First-principles data

r²SCAN gives interstitial Cl near the interface of SiO2 on Si3N4 (2.5 Å into the amorphous SiO2 from interface 2, bonded to 1 N at charge +1, bonded to 1 Si at charge -1) (remark: one site in one model; shallow levels aren't counted) a stable charge with the Fermi level at the VBM of amorphous Si3N4 of 0.00 e and a stable charge with the Fermi level at the CBM of amorphous Si3N4 of -1 e.